Simulation summary

We ran transition-state theory on rev-vdW-DF2//r2SCAN+rVV10 (no better than guessing on published processes) on the initial uptake of tricarbonyl(trimethylenemethane)ruthenium after the inhibitor 3-hexyne (100 Pa; a layer with a one-molecule gap in each cell wherever it stays) on bare Mo(110) vs. a-SiO₂ (4.1 OH/nm²) (precursor pressure of 10 Pa) (remark: this method missed its lab check on sticking probabilities; first steps on ideal surfaces, not a film's selectivity; one patch of a glass that a learned potential made; the limits are for a further step that takes 1 s or no time; the reference surface relaxed to a lower form; the slab has a lower form; this approach missed its lab check on selectivity; uptake on Mo(110) is rough) and found that its lower limit of log10 of the uptake rate on Mo(110) over that on SiO2 (150 °C) is 4.7, its lower limit of log10 of the uptake rate on Mo(110) over that on SiO2 (250 °C) is 3.3, its lower limit of log10 of the uptake rate on Mo(110) over that on SiO2 (350 °C) is 2.6, its upper limit of log10 of the uptake rate on Mo(110) over that on SiO2 (150 °C) is 8.7, its upper limit of log10 of the uptake rate on Mo(110) over that on SiO2 (250 °C) is 5.7 and its upper limit of log10 of the uptake rate on Mo(110) over that on SiO2 (350 °C) is 6.6.